Simulation summary

RhAu (space group P4/mmm)
functional: LDA+SOC
remark: doubtful: it includes the strain energy of another functional's geometry
enthalpy of mixing ΔH$_{mix}$ with respect to pure Fm$\bar{3}$m gold and Fm$\bar{3}$m rhodium: 224.2 meV per atom

Au$_{5}$Cu (space group Pmmm)
functional: DFT-HSE06
near-Fermi-level density of states (DOS, window half-width ≈ 0.2 eV): 0.223 states/eV per atom

SrTiPt2Al (space group I-4m2)
functional: vdW-DF3-opt1
near-Fermi-level density of states (DOS, window half-width ≈ 0.2 eV): 1.068 states/eV per atom

RbSnInCl$_{6}$ (space group P312)
functional: PET-MAD-S 1.6 (machine-learned potential)
average volume per atom: 33.9 Å³ per atom

Nb$_{11}$Ru (space group Immm)
functional: DFT-PBEsol
wavenumber of the lowest-lying optical phonon at the Brillouin zone centre (negative if imaginary): 116.2 1/cm

Hg$_{4}$ZnSe$_{2}$Te$_{3}$ (space group Imm2)
functional: Stillinger-Weber (force field)
remark: without LO-TO splitting
highest Γ-point phonon frequency: 288 1/cm

Ag$_{2}$GaBO$_{4}$ (space group I$\bar{4}$), +1.5% (001) biaxial strain
functional: DFT (LDA)
calculated min. direct gap: 0.724 eV

CdTe$_{5}$ (space group P2/m)
functional: DFT-HSE06
near-Fermi-level density of states (DOS, window half-width ≈ 0.4 eV): 0.348 states/eV per atom

YHfP$_{2}$ (space group R$\bar{3}$m)
functional: r²SCAN+SOC
average volume per atom: 20.0 Å³ per atom

CrMo$_{3}$Ru$_{2}$ (space group R$\bar{3}$m)
functional: DFT-PBEsol
wavenumber of the lowest-lying optical phonon at the Brillouin zone centre (negative if imaginary): 75.70 1/cm

Li$_{2}$SnGeSe$_{2}$S$_{2}$ (space group Fmm2)
functional: GW (G0W0 from PBEsol)
calculated min. direct gap: 2.300 eV

Ag3VTe4 (space group P-43m), +2% biaxial strain in the (110) plane, other dimensions held
functional: DFT-PBEsol
wavenumber of the lowest-lying optical phonon at the Brillouin zone centre (negative if imaginary): 37.71 1/cm